Q: What does HSE06 give for MgAs2O6 (space group C2/c)?
A: The calculated minimum vertical gap between the valence and conduction bands is 5.14 eV, the calculated fundamental gap including spin–orbit effects is 5.09 eV, the theoretical density is 3.71 g cm⁻³ and the formation energy ΔE_cp relative to the most competing phases is 38 meV per atom.

Task: estimate the HSE06 result for hafnium zirconate (space group P-4m2).
Answer: calculated minimum vertical gap between the valence and conduction bands 6.04 eV and calculated fundamental gap including spin–orbit effects 5.96 eV